A C atom (in C6MoO6; bonded to O and Mo; 4.0 Å above the adsorbate-free surface's top heavy atom) of reacted Mo(CO)6 (turned into C6H2MoNO6 (with NH2 from the slab, on Si)) on amorphous Si3N4 surface with 4.3 NH2 and 4.3 NH groups per nm² (coverage 0.86 per nm²) was studied in PBEsol ΔSCF on r2SCAN+rVV10 geometries (remark: not checked against measurements; one small patch, and a learned potential made the glass; the surface is metastable, as it has a lower form; other products may be lower), where its core-level C 1s binding-energy shift (relative to C bonded to O and Mo in gaseous hexacarbonylmolybdenum) equals -3.00 eV.
A C atom (in a molecule with no bond to the surface; bonded to 2 H, C and Si) of intact adsorbed Si(nPr)(OMe)3 on amorphous SiO2 with 4.1 Si-CH3 groups/nm² (coverage 0.69 per nm²) was studied in r2SCAN ΔSCF on r2SCAN+rVV10 geometries (remark: not checked against measurements; one small patch, and a learned potential made the glass), where its core-level C 1s binding-energy shift (relative to C bonded to 2 H, C and Si in gaseous Si(nPr)(OMe)3) equals -0.74 eV, its initial-state part of the C 1s shift (relative to C bonded to 2 H, C and Si in gaseous Si(nPr)(OMe)3) equals -0.14 eV and its final-state (screening) part of the C 1s shift (relative to C bonded to 2 H, C and Si in gaseous Si(nPr)(OMe)3) equals -0.60 eV.